Computed values

compound & space group & case & theory & result \\
\hline
hexagonal Sr3Pt & #182 & - & r²SCAN & share of the equilibrium shape on {0001} 2.9 % \\
tetragonal Nb2Tc & #139 & - & RPBE & adsorption energy of H by RPBE -0.69 eV; adsorption energy of S by RPBE -2.91 eV; adsorption energy of H less that of S by RPBE 2.21 eV \\
Zr2Ti2GaC3 & P63/mmc & interstitial Ga & r²SCAN & binding energy of one added Ga atom 0.27 eV; volume that one added Ga atom takes up 9.5 Å³; change of the cell's net moment with one Ga atom added 0.00 μB \\
monoclinic Zr2PdGa3(0 0 1) surface & #8 & - & r²SCAN & adsorption energy of whole N2 in r2SCAN -0.77 eV \\
Lu2GeO5 & C2/c & - & HSE06 & formation energy -3.00 eV/atom \\
MgCu2 & Fd-3m & (331) surface & r²SCAN & surface energy 1.46 J/m2 \\
Ba2ZrO3 & Immm & - & r²SCAN+rVV10 & shear modulus 45 GPa; Young's modulus 116 GPa \\
Zr6O & P-31m & (10-11) surface & r²SCAN & work function 3.27 eV \\